First-principles data

In2B2Al3As7 (R3m) (-3% biaxial strain in the (0001) plane) was studied in r2SCAN, where its E_strain equals 19.96 meV atom⁻¹ and its average in-plane stress (σ_xx + σ_yy)/2 (tensile > 0) equals -5.060 GPa.